Simulation summary

Q: What does r2SCAN+U give for BaO₁₂W₄ [Im3̄m]?
A: The max. NQR freq. (O) is 0.689 MHz.

Q: What does DFT-r2SCAN give for NaFe4Sb12 [Im-3]?
A: The max. NQR freq. (Sb) is 68.9 MHz.